Simulation summary

formula; symmetry; method; shear modulus [GPa]; Young's modulus [GPa]
RuMnAs; #189; r2SCAN; 74; 195
Sc5Li3Se8; #166; r2SCAN; 43; 105
VNaO2F2; #13; r2SCAN; 25; 66
YBa5O6; #12; r2SCAN; 42; 107